* Ta2VMo3 [No. 123]: DFT-PBEsol V/N 15.6 Å^3/atom
* Y6In5Ga [No. 65], (100) face, 7.8 Å film: DFT-r2SCAN D(E) averaged from about 0.2 eV below to about 0.2 eV above EF 1.027 states/eV per atom
* FeIr4Al3 [No. 123], neutral Ir-site vacancy (V_Ir), 32-atom cell, from the pure elements: OFR2 (remark: doubtful: it includes the strain energy of another functional's geometry) formation energy 1.04 eV
* ZnCd3Te4 [P1]: SOGGA (remark: doubtful: it includes the strain energy of another functional's geometry) formation energy per atom -0.21 eV per atom
* BaSeS [No. 63], 2D form, 2 layers: rev-vdW-DF2 ionization potential 4.75 eV
* Sn2HgBi2 [No. 2], (100) face, 8.8 Å film: DFT-PBEsol mean nearest-neighbour distance 3.074 Å, slab thickness between the outermost nuclei 7.584 Å, shortest interatomic distance d_min 3.027 Å
* MgCuMn3O8 [C2/m], Sb substituting for Mn (site 1 of 2), 1 in 6: DFT-r2SCAN (remark: doubtful: it includes the strain energy of another functional's geometry) substitutional energy 1.31 eV
* Mg2NiO3 [No. 164]: r²SCAN+rVV10 highest spin magnetic moment among all atomic sites 1.666 μ_B
* VSiTe [No. 129]: HSE06+D3(BJ) (remark: doubtful: it includes the strain energy of another functional's geometry) formation energy per atom -0.41 eV per atom
* Pt2Pd3Zn2, (100) slab, about 13 Å thick (on the ordered crystal's own axes), with Cu for the outermost Pd: DFT-HSE06 workfunction 4.56 eV
* SrPdSb [No. 109], (100) face, 6.7 Å film: DFT-r2SCAN mean nearest-neighbour distance 2.803 Å, slab thickness between the outermost nuclei 5.152 Å, shortest interatomic distance d_min 2.550 Å
* RhCo4 [No. 166], (10-11) face, 8.8 Å film: optB88-vdW (remark: doubtful: it includes the strain energy of another functional's geometry) surface energy per unit area 2.73 J m-2
* Pt8Zn4Si3Ge [Cm]: MACE-MPA-0 (machine-learned potential) formation energy per atom -0.58 eV per atom
* SrRuNiSi2 [No. 119], substitutional Pd on the Ni site (Pd_Ni), 1 in 5: DFT-PBEsol D(E) averaged from about 0.4 eV below to about 0.4 eV above EF 0.446 states/eV per atom
* ZrPd7As2 [No. 139]: DFT-PBEsol C33 201.2 GPa, C44 68.83 GPa, Hill-averaged Poisson ratio 0.377, polycrystalline longitudinal sound velocity 4.782 km s⁻¹, speed of sound (shear waves, polycrystal) 2.123 km s⁻¹, θD from the mean sound velocity 282.4 K
* Y6AlSb2 [No. 189], neutral Al-on-Sb antisite defect (Al_Sb), 27-atom cell: DFT-r2SCAN D(E) averaged from about 0.4 eV below to about 0.4 eV above EF 1.203 states/eV per atom
* ScHfNi, (001) film, about 8 Å thick (on the ordered crystal's own axes): DFT-PBEsol workfunction 3.13 eV
* RhCoCu2Al6 [No. 156], neutral Rh-on-Al antisite defect (Rh_Al) (next to 6 Al, 3 Co, 1 Cu and 1 Rh), 30-atom cell, from the pure elements: SevenNet-0 (machine-learned potential) formation energy 0.08 eV
* Y3PbGeSi2 [No. 2]: PET-OMAD-S (machine-learned potential) V/N 22.3 Å^3/atom
* CuAl2Se4 [No. 121]: OFR2 (remark: doubtful: it includes the strain energy of another functional's geometry) formation energy per atom -0.67 eV per atom
* YInSe3 [P3m1], neutral Se vacancy (next to 1 In), 35-atom cell, from the pure elements: SevenNet-0 (machine-learned potential) (remark: doubtful: it includes the strain energy of another functional's geometry) formation energy 1.72 eV
* AgAlO2 [Pna21], Cu substituting for Al, 1 in 8: DFT-HSE06 unit cell dimension a 5.448 Å, cell length b 6.947 Å, length of lattice vector c 5.468 Å, doped-site bond distance d_avg, averaged over the 4 nearest neighbours 1.865 Å, atomic volume change ΔΩ/Ω0 0.658 %
* Hf3AlN2 [No. 194], neutral Hf-on-Al antisite defect (Hf_Al), 48-atom cell, from the pure elements: PET-OMat-S (machine-learned potential) formation energy 0.70 eV
* ZnAl2O4 spinel [No. 227], substitutional Se on the Al site (Se_Al), 1 in 16: r²SCAN+rVV10 substitutional energy 10.83 eV
* TiCo4Cu [No. 216], substitutional Zn on the Cu site (Zn_Cu), 1 in 4: DFT-r2SCAN (remark: doubtful) D(E) averaged from about 0.4 eV below to about 0.4 eV above EF 0.888 states/eV per atom, near-EF spin polarization -53.26 %, net spin magnetisation per cell 20.85 μ_B, highest spin magnetic moment among all atomic sites 1.612 μ_B
* B7N4P3 [No. 8]: PBEsol+D3 conduction-band effective mass 0.47 m_0
* zinc-blende InP [No. 216], substitutional Ru on the In site (Ru_In), 1 in 16: DFT (LDA) (remark: doubtful: it includes the strain energy of another functional's geometry) substitutional energy 1.59 eV
* Ba2SrAu3O6 [No. 12]: DFT-PBEsol formation energy per atom -1.41 eV per atom
* MnRuCoGa [No. 216], neutral Co-on-Mn antisite defect (Co_Mn), 32-atom cell: DFT-r2SCAN mean radial shift ⟨Δr⟩ of the defect's first neighbours (negative if inward) -0.024 Å, largest host-atom relaxation distance 0.040 Å
* Li2HCl [R-3m], (11-20) surface, 5.0 Å film: DFT-r2SCAN electron affinity χ 1.33 eV
* TaNb3W4 [No. 47], substitutional Mo on the W site (Mo_W) (next to 8 Nb), 25% Mo: AM05 D(E) averaged from about 0.4 eV below to about 0.4 eV above EF 0.737 states/eV per atom
* B2 NiMn [Pm-3m], Al substituting for Mn, 1 in 16: r²SCAN+rVV10 D(E) averaged from about 0.4 eV below to about 0.4 eV above EF 0.492 states/eV per atom, near-EF spin polarization -38.19 %, net spin magnetisation per cell 72.21 μ_B, highest spin magnetic moment among all atomic sites 3.870 μ_B